Computed values

Sc3PdGa2 (P4/mmm) by PBEsol+DMFT → computed band-gap energy 0.0 eV
RbLiCl2 (Cmcm, No. 63), Se on the Cl site (4-fold site), 1 out of 24 by PBEsol → substitution energy 3.3 eV
Li3Tl2Br5(0 1 0) slab (C2/m, No. 12), 4.2 Å thick film by HISS → computed minimum direct band gap 5.263 eV
CaIrO3-type magnesium metagermanate(1 1 0) slab, 10.8 Å thick film by HSE06 → specific surface energy 1.6 J/m^2